Calculated properties

With the RPA on a second structure type (on r²SCAN's orbitals), we obtain for wurtzite CdO (P63mc) (type: rock salt) a relative energy of the rock-salt form by the RPA of -68 meV per atom.
Calculations on BaMg2Te3 (Immm, no. 71) with DFT-r2SCAN yield a density of 4.72 g/cm³, an energy above competing phases of 87 meV/atom and a cohesive energy of 3.37 eV/atom.
With DFT-r2SCAN, we obtain for Y3ScP4 (Pm-3m, no. 221) a magnetic moment of 0.00 μB/atom.
Calculations on SrScO2 (Pmn2_1, no. 31) with DFT-r2SCAN yield a density of 3.74 g/cm³, an energy above competing phases of 84 meV/atom, a cohesive energy of 5.98 eV/atom and a states at Fermi level of 0.09 per eV per atom.
With DFT-r2SCAN, we obtain for Fe6PdCuAl8 (P4/mmm, no. 123) a shear modulus of 89 GPa and a Young's modulus of 217 GPa.
With DFT-HSE06, we obtain for Ti2InN (P63/mmc) a formation energy of -1.15 eV/atom.
Calculations on Lu13Co18H24 (P4/mmm, no. 123) with DFT-r2SCAN (remark: the magnetic order is undecided) yield a magnetic moment of 0.58 μB/atom.
With r²SCAN+rVV10, we obtain for NiSc2Se5 (P-3m1, no. 164) a density of 5.19 g/cm³, an energy above competing phases of 88 meV/atom, a cohesive energy of 4.63 eV/atom and a states at Fermi level of 0.33 per eV per atom.
With DFT-r2SCAN, we obtain for the (310) surface of Na2ZnSn (Cmcm) a work function of 3.43 eV.
With DFT-r2SCAN, we obtain for CaCoCrVSe6 (Cm) an energy above competing phases of 66 meV/atom and a cohesive energy of 3.98 eV/atom.
With r²SCAN+U, we obtain for KBaLaTi2ReO9 (P3m1, no. 156) a lead of parallel spins over the best other order of -141 meV per magnetic atom.
Calculations on Y2Te2S (P-4m2) with r²SCAN+rVV10 yield a magnetic moment of 0.00 μB/atom.